AgAu5In4Sb4 (P-1) | PBEsol (remark: doubtful: a label or description may not fit the structure that was computed) | formation energy referenced to the C2/m phases of Au3In2Sb2 and Ag3In2Sb2: -1.422 meV per atom
Ag2AuIn2Sb2 (P-1) | MS0 (remark: doubtful: it includes the strain energy of another functional's geometry) | formation energy referenced to the C2/m phases of Au3In2Sb2 and Ag3In2Sb2: -6.812 meV per atom